With r²SCAN+rVV10//rev-vdW-DF2, we obtain for the reaction Ir(cod)(Cp)* → Ir(Cp)* + cod* on Ir(211) (cod: 1,5-cyclooctadiene) (remark: the same calculation in rev-vdW-DF2 missed its lab check; an adsorbate's ring lies on the surface, and has nearly left its metal; the barrier may be far too high, as the path may not begin at the reactant's lowest pose; only an estimate, as no saddle converged) an intrinsic activation energy of the surface step, from the adsorbed reactant of 5.01 eV.

With optB88-vdW//rev-vdW-DF2, we obtain for the reaction CH3CH2I* → CH3CHI* + H* on Ru(0001) precovered with 0.6 cymene per nm² (1.59 nm² cell, cymene: p-cymene) (remark: the same calculation in rev-vdW-DF2 missed its lab check on clean surfaces' barriers; only an estimate, as no saddle converged; further bonds break past the saddle; the top lies below the separated reactants or products) an intrinsic activation energy of the surface step, from the adsorbed reactant of 0.51 eV and a reverse barrier referenced to the products adsorbed separately of -1.06 eV.

Calculations on the reaction NHNH* → 2 NH* on Rh(100) with optB88-vdW//rev-vdW-DF2 (remark: the same calculation in rev-vdW-DF2 missed its lab check) yield an intrinsic activation energy of the surface step, from the adsorbed reactant of 0.80 eV and an ETS relative to the gas-phase reactant of -2.24 eV.

With RPBE//rev-vdW-DF2, we obtain for *SiH(CH3)3 → *Si(CH3)3 + *H on Mo(110) predosed with oxygen to 10.7 atoms nm⁻² (surface cell area 1.12 nm²) (remark: the layer has a lower arrangement that the search missed; the barrier may be too high, as the path starts above the reactants' lowest state; the saddle has no imaginary mode on a rigid slab) an intrinsic activation energy of the surface step, from the adsorbed reactant of 1.28 eV.